crystal & space group & case & method & remark & result \\
\hline
bare, unpassivated (10-10) GaN & - & O atom (bonded to C, and to Ga of the surface) of intact adsorbed hexafluoroacetylacetone (enol), adsorbed at a surface density of 1.01 × 10¹⁴ per cm² & r2SCAN+rVV10 & at best metastable, as a reacted form is lower & interatomic distance between bonded O and C atoms 1.26 Å; length of the O-Ga bond to the substrate 1.96 Å; vertical offset Δz from the highest non-H atom of the pre-adsorption surface 1.8 Å \\
(101)-oriented alpha-cristobalite SiO$_2$ with 4.9 Q3 Si-OH surface sites per nm² & - & band of the Ru-O stretch of O bonded to C and Ru (mixed with the skeletal bend at Ru bonded to four O; one mode per cell) at the reacting site after the step O-Ru(C5H5)* + HCOOH → O-Ru(O2CH)* + CpH (earlier: RuCp2 binds at O-H and loses Cp as CpH), 1.6 nm² surface cell & r2SCAN+rVV10 & the product may have lower forms & mean internuclear distance r of the bonds taking part in the stretch 2.059 Å; interatomic force constant along the bond axis, from the Cartesian Hessian 6.6 eV/Å² \\
4H-SiC & P63mc & Ga on Si's site next to interstitial H, 4H polytype, charge -1, spin 1/2, on the quasi-cubic site of Si, about Cs symmetry, nucleus: C with 4 Si at 1.88 to 1.91 Å, 2.3 Å from the atom with the most spin & r2SCAN on HSE06 geometries & this charge is never the stable one; in a test radical the isotropic part was over 25% off the all-electron value & carbon-13 contact hyperfine coupling 22.0 MHz; b(¹³C) (where A∥ = a + 2b) 4.45 MHz \\
SiMe2(NMe2)2 adsorbed on aminated monoclinic HfO2(001), with 3.8 bridging NH2 and 3.8 bridging OH per nm² & - & adsorbed without dissociation, 0.95/nm² & ωB97M-V//r2SCAN+rVV10 & not checked against measurements; the surface is metastable, as it has a lower form & adsorption energy, defined as E(adsorbate/surface) − E(surface) − E(free adsorbate) -0.89 eV \\
amorphous In-Ga-Zn oxide (In:Ga:Zn = 2:3:1) & - & Ga atom (neighbours O at 1.82, 1.86, 1.88 and 1.91 Å; nearest metal Zn at 2.98 Å; 2.56 Å from the defect) at interstitial H (charge +1; as a hydroxyl; nearest metals Ga at 2.4 Å, Ga at 2.5 Å, Ga at 2.6 Å, In at 2.8 Å and Zn at 2.8 Å) & LAK on r2SCAN geometries & such values missed their lab check; a learned potential made the glass & C_Q(⁷¹Ga) 34.9 MHz; quadrupole asymmetry parameter η 0.50 \\
CH$_3$OH adsorbed on Rh(211) with an Cl precoverage of 5.6 nm⁻² & - & supercell area of 1.07 nm² & rev-vdW-DF2 & this method missed its lab check on clean surfaces & energy of adsorption (negative = exothermic) -0.74 eV; change in adsorption energy relative to the clean surface (positive = weaker binding) 0.08 eV \\
bare, unpassivated (110) GaAs & - & C atom (bonded to 3 H and Al; one of 2 alike) of intact adsorbed AlMe2(OiPr), adsorbed at a surface density of 0.74 × 10¹⁴ per cm² & HSE06 ΔSCF on r2SCAN+rVV10 geometries & its lab check passed, but had no case like this & E$_B$(C 1s) (adsorbate-free surface E$_{vac}$ = 0, calibrated to one experimental line) 288.23 eV \\
gas-phase dissociation Pt(CO)2(py)⁺ → Pt(CO)(py) + CO⁺ & - & py: pyridine & ωB97M-V//ωB97X-D3(BJ) & not checked against measurements & dissociation energy D_0 7.89 eV \\
cubic BAs & - & Cr incorporated on the B sublattice, net charge: +1, number of unpaired electrons: 2 & r2SCAN + T-matrix & not checked against measurements; leaves out scattering by the defect's spin or reorientation & f$_{res}$,min from the phonon scattering phase shifts, sharp or broad resonance 3.0 THz \\
beta-Si3N4 & P63/m & Mg on Si's site next to P on Si's site, charge 0, spin 1/2, about C1 symmetry, nucleus: P with 4 N at 1.57 to 1.69 Å, part of the defect, 3.56 Å from the atom with the most spin & PBEsol on HSE06 geometries & the isotropic part lacks core polarization; in a test radical the isotropic part was over 25% off the all-electron value & A$_{iso}$(³¹P) -4.09 MHz; ³¹P anisotropic hyperfine coupling constant b (A∥ = a + 2b) 0.71 MHz \\
amorphous InGaZnO$_4$ with a surface OH density of 6.9 nm⁻² & - & Cl atom (in AlCl; bonded to Al; accepting an H bond from O) of the adsorbed product of the step O-H* + O-AlMeCl* → (O)2AlCl* + CH4 (earlier: AlMe2Cl monomer binds at O-H and loses Me as CH4), adsorbed at a surface density of 0.86 × 10¹⁴ per cm² & PBEsol ΔSCF on r2SCAN+rVV10 geometries & not checked against measurements; one small patch, and a learned potential made the glass; the surface is metastable, as it has a lower form; the product may have lower forms & gas-phase-referenced Cl 2p3/2 CLS (Me2AlCl, Cl bonded to Al) -1.93 eV \\
Al8SbAs7 & F-43m & interstitial F, an ordered alloy & HSE06 & a lower state may be missing; this method missed its lab check & highest stable defect charge state 1 e; lowest stable net charge -1 e \\